| Compound | Space group | System | Method | Remark | Result |
|---|---|---|---|---|---|
| MgCd3Cl8 | P-3m1, #164 | - | r²SCAN+rVV10 | - | calculated density 3.71 g/cc; E_hull (compound itself excluded from the hull) 7 meV per atom; cohesive energy per atom 2.98 eV atom⁻¹ |
| Bi(IO3)2Cl | C2, #5 | - | vdW-DF3-opt2 | - | formation energy per atom -0.63 eV atom⁻¹ |
| ErCu2Si2 | I4/mmm, #139 | H interstitial defect | DFT-r2SCAN | 4f moments left out | binding energy for single-H insertion -0.86 eV; partial atomic volume of a single added H atom 2.9 Å^3; change in total magnetization of the cell upon insertion of one H atom 0.00 μB |
| RhPdAs | Pnma, #62 | treated as non-magnetic | r²SCAN+rVV10 | - | calculated density 10.58 g/cc; cohesive energy per atom 4.82 eV atom⁻¹; electronic density of states at the Fermi level N(E_F) 0.276 per eV per atom |